First-principles data

When the band of the symmetric Si-Cl stretch of Cl bonded to Si (mixed with the motion of the slab's own bonds; Si-Si stretch of Si bonded to two Cl and two Si; one mode per cell) at the reacting site after the step SiCl2(g) → SiCl2* (at the two atoms of one dimer (bare Si and bare Si)) on clean Si(001)-2×1 (2.4 nm² cell) is calculated with rev-vdW-DF2 (remark: the product may have lower forms; less sure, as it couples to atoms that were held), the harmonic frequency is 383 cm⁻¹.
We ran RPBE at r2SCAN's lattice on C on Si's site next to interstitial Li in α-quartz SiO2 in P3221 (charge -1, C1 symmetry, local vibrational mode: the 2nd highest of 3, an asymmetric O-C-O stretch, in a phonon gap) (remark: its lab check passed, but had no case like this) and found that its harmonic vibrational frequency is 975 cm⁻¹.
When the band of the scissor of NH2 bonded to Si (3 modes per cell) at the reacting site after the step N-H* + Hf(NMe2)4 → N-Hf(NMe2)3* + HNMe2 on β-Si3N4(0001) with surface densities of 6.0 nm⁻² for NH2 and 6.0 nm⁻² for NH (1.5 nm² cell) is calculated with PBEsol (remark: such values missed their lab check in r2SCAN+rVV10; the product may have lower forms), the harmonic vibrational frequency (intensity-weighted average) is 1466 cm⁻¹.
We ran RPBE at r2SCAN's lattice on the (Ca_Al + H_i) complex in α-Al2O3 (charge +2, C1 symmetry, local vibrational mode: the highest of 2, mainly a stretch of O-H) (remark: rough, as the stretch pulls hard on its neighbours) and found that its harmonic vibrational frequency is 3190 cm⁻¹.
We ran r²SCAN on the (V_Hf + H_i) complex in baddeleyite-type HfO2 (charge -1, at a 3-fold site of O, C1 symmetry, local vibrational mode: the highest of 3, mainly a stretch of O-H) (remark: the structure may be metastable in r2SCAN; the structure changed as it relaxed) and found that its harmonic vibrational frequency is 3627 cm⁻¹, its wavenumber ν̃ in the harmonic approximation for ²H on the defect's H site is 2641 cm⁻¹ and its harmonic vibrational frequency with ¹⁸O substituted for ¹⁶O at an O site 0.97 Å from the defect H atom is 3615 cm⁻¹.